First-principles data

amorphous InGaZnO4 with 6.9 OH per nm², C atom (in C5H8InO3; bonded to H and 2 C) of the adsorbed product of the step O-In(acac)2* + H2O → O-In(OH)(acac)* + Hacac (earlier: In(acac)3 binds at O-H and loses acac as Hacac), coverage 0.86 per nm² | HSE06 ΔSCF on r2SCAN+rVV10 geometries (remark: its lab check passed, but had no case like this; one small patch, and a learned potential made the glass; the surface is metastable, as it has a lower form; the product may have lower forms) | C 1s XPS binding energy referred to the vacuum level of the surface before adsorption and calibrated to a single measured peak: 288.91 eV
OH-terminated amorphous HfO2 (6.7 OH nm⁻²), Hf atom (bonded to 4 Br, and to 2 O of the surface) of intact adsorbed HfBr4, coverage 0.84 per nm² | r2SCAN ΔSCF on r2SCAN+rVV10 geometries (remark: its lab check passed, but had no case like this; one small patch, and a learned potential made the glass; less sure for a transition metal in a compound) | Hf 4f7/2 binding energy shift relative to the substrate peak: 1.09 eV | initial-state contribution to the Hf 4f7/2 core-level shift relative to the substrate peak: 1.15 eV | final-state term of ΔE_B(Hf 4f7/2) relative to the substrate peak: -0.06 eV
methylated amorphous SiO2 as a model for SiOCH, with 2.8 Si–CH3 nm⁻² and 1.4 OH nm⁻², bis(ethylcyclopentadienyl)ruthenium adsorbed on a full inhibitor layer of methanesulfonic acid (bound by MeSO3H + OH* → CH3SO3* + H2O; 0.7 per nm²), 1.45 nm² cell, gas at 10 Pa | transition-state theory on ωB97M-V//r2SCAN+rVV10 (remark: not checked against measurements; one patch of a glass that a learned potential made; the slab may have a lower form; with estimated vibrations) | log10 of the equilibrium fractional coverage of the molecular (non-dissociated) precursor state at 250 °C, ignoring its reactions: -7.9
neutral complex [Pb(SO4)(H2O)3] in water, distorted seesaw, singlet, ligand bound by 1 sulfuryl O; ligand, in any protonation state: sulfate | B3LYP-D4/C-PCM with no outer waters | largest harmonic vibrational wave number ν̃: 3801 cm⁻¹
Si(100)-(2×1), with one H on each dimer atom, HfI4 adsorbed, 1.18 nm² cell | rev-vdW-DF2//r2SCAN+rVV10 (remark: not checked against measurements) | energy of molecular adsorption, with negative values meaning bound: -0.47 eV
aqueous reaction Si(OH)3-OH + HF2⁻ (Si–O bond scission), 1 further explicit water, etchant at 1 mol/L, associative path | ωB97M-V/C-PCM//B3LYP-D4 (remark: this method missed its lab check; the change with temperature is unreliable; with so few waters the separated reactants lie too high, so the etchant seems too reactive) | decadic logarithm of the Eyring–Polanyi rate per bond in s⁻¹ at 80 °C with etchant at 1 mol dm⁻³: 6.0
Ru(CO)4 on Ru(0001) with 3.9 preadsorbed H atoms per nm², 1.02 nm² cell | RPBE//rev-vdW-DF2 (remark: the same calculation in rev-vdW-DF2 missed its lab check on clean surfaces; a ligand is bound by another atom than usual; an adsorbed state may be short-lived; the search may have missed a lower arrangement of the layer) | adsorption energy E_ads (negative = bound): -1.95 eV
decomposition of adsorbed Al(CH3CH(CH2)CH3)2I to adsorbed Al(CH3CH(CH2)CH3)2 and an adsorbed I atom on the Al-terminated (001) surface of θ-CuAl2 | harmonic transition-state theory on optB88-vdW//rev-vdW-DF2 (remark: the same calculation in rev-vdW-DF2 missed its lab check on barriers) | log10 of the forward rate constant in s⁻¹ at 200 °C: 11.5 | log10 of the forward rate constant in s⁻¹ at 300 °C: 11.7 | log10 of the forward rate constant in s⁻¹ at 400 °C: 11.9 | log10 of the reverse rate coefficient in s⁻¹ per surface site at 300 °C, for unit coverages of the reacting species: 12.7 | log10 of the reactive sticking coefficient at 300 °C: 0.0
bond-breaking step O3* → O2* + O* on chlorine-precovered rhodium (111), 6.0 Cl nm⁻², 1.01 nm² cell | harmonic transition-state theory on rev-vdW-DF2 (remark: this method missed its lab check on clean surfaces' barriers; an adsorbed state may be short-lived; it may split as it lands; the saddle has no imaginary mode on a rigid slab; the saddle is mainly another motion than the bond's breaking) | log10 of the forward rate constant in s⁻¹ at 200 °C: 11.2 | log10 of the forward rate constant in s⁻¹ at 300 °C: 11.5 | log10 of the forward rate constant in s⁻¹ at 400 °C: 11.6
α-Al2O3, Sb substituting for Al, charge -3, spin 1/2, about C1 symmetry | HSE06 hybrid DFT (remark: this charge is never the stable one) | spin population summed over all Al atoms: 0.13 electrons | spin population summed over all O atoms: 0.46 electrons | spin population summed over all Sb atoms: 0.41 electrons
N diffusion toward the bulk at the Mo(111) surface, 1.9 N atoms/nm², from its most stable site on the surface to that up to 2.15 Å deep | rev-vdW-DF2 | ZPE-uncorrected overall barrier: 2.99 eV | zero-point vibrational energy (ZPVE) correction to the barrier height: 0 eV | attempt frequency ν_0 (T = 300 °C): 5.2e+12 s⁻¹